Compound, Symmetry, System, observed, Functional, Result
antiperovskite La3AlN, Pm-3m, -, -, anisotropic Eliashberg theory in r²SCAN, "Tc (anisotropic Eliashberg, r2SCAN) 0.2 K"
SiSb, P4/nmm, "wavelength: 633, thickness: 10", -, DFT-PBEsol, smallest eigenvalue of the plasma frequency tensor 8.70 eV; reflectance R at λ = 633 nm 74 %; −ε′/ε″ (633 nm) 0.62; L* 89; color coordinate a* 2; CIE 1976 colour parameter b* -6
YRe2, Fd-3m, -, -, DFT-r2SCAN, density ρ 13.72 g/cc; E_hull (compound itself excluded from the hull) 26 meV/atom; E_coh 6.60 eV/atom; total DOS at the Fermi energy 0.72 per eV per atom
Sc2PbTe, P-6m2, -, -, r²SCAN+rVV10, formation energy per atom -0.94 eV/atom
P2Se2S, C2, -, -, r²SCAN+rVV10, cell volume per atom 24.6 Å³ per atom
HgCl2, Pnma, -, "formation enthalpy = -55 kcal/mol (HgCl2 type, 298 K)", r²SCAN+rVV10, formation energy per atom -0.84 eV/atom
MgHg(CO3)2, R-3, -, -, "HSE06, on the structure from r²SCAN", optical dielectric constant ε∞ calculated with HSE06 3.15
LiBa2AgH6, P4/mmm, -, -, DFT-r2SCAN, effective mass of electrons 0.54 m_0
TaBeAl3C4, P-3m1, -, -, DFT-r2SCAN, density ρ 5.47 g/cc; E_hull (compound itself excluded from the hull) 157 meV/atom; E_coh 6.06 eV/atom; total DOS at the Fermi energy 0.20 per eV per atom
ThAuSi, P-6m2, -, -, "phonons alone in r²SCAN, at 300 K", "electron λ_mfp (300 K, r2SCAN) 1.9 nm"
delafossite CuGaO2, R-3m, "gap: HSE06, wavelength: 589, thickness: 500", -, "r²SCAN with independent particles and HSE06's gap, at 589 nm", sub-direct-gap refractive index n(589 nm) 2.21; Δn at 589 nm (for hν < direct Eg) 0.274
LuYAu2, Fm-3m, -, -, DFT-r2SCAN, ω_log (r2SCAN) 6.0 meV; clean-limit London penetration depth (r2SCAN) 44 nm; clean-limit coherence length (r2SCAN) 915 nm; electron–phonon coupling constant times mean square phonon energy 38 meV²